Calculations on N solutes at the asymmetric Σ75 52.2° (3 -4 0)/(2 -11 10) interface in fcc Rh (lowest-energy structure located, 3.69 solutes per nm²) with r²SCAN (remark: the solute changed the boundary's structure; a lower structure may exist) yield a shortest nitrogen-rhodium distance of 1.89 angstrom, an average Bader charge of the nitrogen solutes of -0.82 e and a Voronoi volume averaged over the nitrogen impurity atoms of 10.8 Å³.